First-principles data

Within r²SCAN, Sr2FeSb2O8 (#12) is found to have a maximum site-projected spin moment of 3.670 μB.
CaAgCoF6 (P-31c) was studied in PBE+U, where its a equals 5.684 Å and its c-axis length equals 9.383 Å.
Within PBE+D3(BJ), CuAlCl2Br2 (#8) is found to have an average volume per atom of 23.2 Å3/atom.
Within GLLB-SC, Cd2ZnCl6 (#12) ((010) biaxial strain, ε = +0.8%) is found to have an electron effective mass of 0.44 mₑ.
Sr2HfZrO6 (#225) was studied in PBEsol, where its a equals 8.239 Å, its ρ equals 6.425 g/cm³, its mean nearest-neighbor separation equals 2.230 Å, its smallest first-neighbour distance of strontium equals 2.913 Å and its maximum distance from Sr to its first-shell neighbors equals 2.913 Å.
Within r²SCAN, ZrCrN2 (#123) ((001) biaxial strain, ε = +2.25%) is found to have a density of states within about 0.2 eV of the Fermi energy of 0.348 states/eV per atom, an avg. Fermi velocity vF of 5.555 10⁵ m/s, a spin polarization P close to the Fermi level of 47.54 %, a maximum site-projected spin moment of 3.212 μB, an E_strain of 15.21 meV/atom and a mean in-plane normal stress in the tension-positive convention of 9.488 GPa.
Ti5RuAlC3 (#160) (+3% strain applied along the [0001] axis) was studied in LDA, where its average volume per atom equals 12.3 Å3/atom.
Within PBE, La2Ni7 (#166) ((0001) biaxial strain, ε = -2%) is found to have a calculated E_gap of 0.00 eV.
Within PBE, In4AlGaAs6 (#21) is found to have an average volume per atom of 27.4 Å3/atom.
Within r²SCAN, CoPt2NiSi4 (#6) is found to have a density of states within about 0.2 eV of the Fermi energy of 0.243 states/eV per atom.
Within PBEsol, Cd2ZnTe3 (#119) (under 4 GPa) is found to have a calculated E_gap of 1.01 eV.
CrMnS2 (#44) was studied in PBE, where its total magnetic moment per atom equals 1.82 μB/atom.
W5Mo3 (#3) (under 12 GPa) was studied in r²SCAN, where its maximum distance from Mo to its first-shell neighbors equals 2.712 Å and its ΔV/V0 equals -3.611 %.
NbZr3O8 (#115) (under 4.5 GPa) was studied in SevenNet-0 (machine-learned potential), where its average volume per atom equals 11.3 Å3/atom.
Within PBEsol, In3Ga2AlN6 (#156) (remark: without LO-TO splitting) is found to have a highest-frequency Γ mode without LO–TO splitting of 743 cm^-1.
Within r²SCAN, AuCu2Sn (#187) is found to have a ρ of 10.44 g/cm³, a mean nearest-neighbor separation of 2.538 Å, an a of 4.085 Å, a c-axis length of 4.874 Å and an average distance from the Au site to its 6 nearest neighbors of 2.651 Å.